Simulation summary

pristine (1̄11) facet of m-ZrO₂, surface Zr atom (bonded to 6 O, and to S of the adsorbate; 1.1 Å below the adsorbate-free surface's top heavy atom) beside intact adsorbed EtSH, coverage 0.75 per nm²
functional: r2SCAN ΔSCF on r2SCAN+rVV10 geometries
remark: its lab check passed, but had no case like this; less sure for a transition metal in a compound
ΔBE(Zr 3d5/2) vs. the substrate peak: 0.09 eV
initial-state contribution to the Zr 3d5/2 core-level shift relative to the substrate peak: 0.13 eV
final-state (screening) contribution to the Zr 3d5/2 binding energy shift from the substrate line: -0.04 eV

α-cristobalite SiO₂(101) with 4.9 Q³ silanols/nm², Zr atom (bonded to 4 I, and to O of the surface) of intact adsorbed ZrI4, coverage 0.61 per nm²
functional: HSE06 ΔSCF on r2SCAN+rVV10 geometries
remark: not checked against measurements; less sure for a transition metal in a compound
shift in Zr 3d5/2 core ionisation energy relative to zirconium attached to 4 I in ZrI₄ gas: -0.63 eV